Simulation summary

amorphous SiO₂ film surface with an areal OH density of 4.1/nm², bis(tert-butylimido)bis(dimethylamido)molybdenum adsorbed on a full inhibitor layer of bis(dimethylamino)dimethylsilane (bound by SiMe2(NMe2)2 + H* → SiC4H12N* + C2H7N; 2.1 per nm²), less one molecule per cell,, 1.45 nm² cell by optB88-vdW//r²SCAN+rVV10 (remark: not checked against measurements; one patch of a glass that a learned potential made; the reference layer relaxed to a lower form; the slab has a lower form) -> molecular adsorption energy (negative if bound) -1.27 eV